{"formula": "TaNbWMo", "sg": "F-43m", "case": "+2.25% uniaxial strain along [001]", "xc": "HISS", "average DOS within approximately ±0.2 eV of the Fermi level [states/eV per atom]": 0.626, "mean Fermi speed [10⁵ m/s]": 7.571, "strain energy Es [meV/atom]": 3.977, "stress along the uniaxial loading direction (positive for tension) [GPa]": 4.559}
{"formula": "MnFe2PdNi2", "sg": "P4mm, #99", "xc": "DFT-r2SCAN", "average DOS within approximately ±0.2 eV of the Fermi level [states/eV per atom]": 0.655, "spin polarization P close to the Fermi level [%]": -59.06, "modulus of rigidity (Hill average) [GPa]": 69.48, "E_Hill [GPa]": 183.4, "elastic modulus C11 [GPa]": 263.1, "elastic modulus C12 [GPa]": 88.47}
{"formula": "HfRh2Cu", "sg": "P4/mmm, #123", "xc": "DFT-r2SCAN", "average DOS within approximately ±0.2 eV of the Fermi level [states/eV per atom]": 0.831, "mean Fermi speed [10⁵ m/s]": 3.069, "modulus of rigidity (Hill average) [GPa]": 90.24, "E_Hill [GPa]": 236.9, "elastic modulus C11 [GPa]": 298.5, "elastic modulus C12 [GPa]": 145.7}
{"formula": "ZrV2N", "sg": "Cmmm, #65", "xc": "DFT (LDA)", "average DOS within approximately ±0.2 eV of the Fermi level [states/eV per atom]": 1.060, "mean Fermi speed [10⁵ m/s]": 2.113}
{"formula": "Ir7Sn", "sg": "Fm-3m", "xc": "WC", "average DOS within approximately ±0.2 eV of the Fermi level [states/eV per atom]": 0.818}
{"formula": "Pt2Ni", "sg": "Cmcm, #63", "case": "on the lattice of Ir2Ni", "xc": "AM05", "average DOS within approximately ±0.2 eV of the Fermi level [states/eV per atom]": 1.475, "spin polarization P close to the Fermi level [%]": -37.30, "maximum site-projected spin moment [Bohr magnetons]": 0.659}
{"formula": "VIr2Zn", "sg": "P4/mmm", "xc": "DFT-r2SCAN", "average DOS within approximately ±0.2 eV of the Fermi level [states/eV per atom]": 0.720, "mean Fermi speed [10⁵ m/s]": 5.050, "modulus of rigidity (Hill average) [GPa]": 95.56, "E_Hill [GPa]": 252.7, "elastic modulus C11 [GPa]": 390.9, "elastic modulus C12 [GPa]": 135.3}
{"formula": "YZr2Au4Zn", "sg": "R-3m, #166", "xc": "TM", "average DOS within approximately ±0.2 eV of the Fermi level [states/eV per atom]": 0.721}
{"formula": "UPt2Al3", "sg": "P6/mmm, #191", "xc": "DFT-PBEsol", "remark": "not the ground state", "average DOS within approximately ±0.2 eV of the Fermi level [states/eV per atom]": 1.366, "spin polarization P close to the Fermi level [%]": 62.98, "modulus of rigidity (Hill average) [GPa]": 76.82, "E_Hill [GPa]": 197.1, "elastic modulus C11 [GPa]": 231.8, "elastic modulus C12 [GPa]": 99.93}
{"formula": "Ba3Cu2P4", "sg": "C2/m, #12", "case": "on the lattice of Ba3Ag2P4", "xc": "DFT-HSE06", "average DOS within approximately ±0.2 eV of the Fermi level [states/eV per atom]": 0.144}
{"formula": "CoPt3Fe4", "sg": "C2/m", "xc": "DFT-PBEsol", "average DOS within approximately ±0.2 eV of the Fermi level [states/eV per atom]": 0.954, "spin polarization P close to the Fermi level [%]": -58.84, "maximum site-projected spin moment [Bohr magnetons]": 2.805}
{"formula": "Zr6AlSnC2", "sg": "Fm-3m, #225", "case": "on the lattice of Ti6AlSnC2", "xc": "DFT-PBEsol", "average DOS within approximately ±0.2 eV of the Fermi level [states/eV per atom]": 0.360}
{"formula": "CoAg", "sg": "R-3m", "xc": "DFT (LDA)", "average DOS within approximately ±0.2 eV of the Fermi level [states/eV per atom]": 1.199, "mean Fermi speed [10⁵ m/s]": 3.097, "spin polarization P close to the Fermi level [%]": -74.29, "maximum site-projected spin moment [Bohr magnetons]": 1.644, "E_MCA (positive: easy axis, negative: easy plane) [meV/atom]": -0.094, "K_MCA (> 0 for an easy axis) [MJ/m³]": -1.137}
{"formula": "Hf6Ga2C", "sg": "P4/mmm, #123", "xc": "MS2", "average DOS within approximately ±0.2 eV of the Fermi level [states/eV per atom]": 0.747}
{"formula": "Ta3Cu2", "sg": "I4/mmm, #139", "xc": "vdW-DF3-opt1", "average DOS within approximately ±0.2 eV of the Fermi level [states/eV per atom]": 0.584}
{"formula": "HfV2SiC4", "sg": "P3m1, #156", "xc": "TPSS", "average DOS within approximately ±0.2 eV of the Fermi level [states/eV per atom]": 0.605}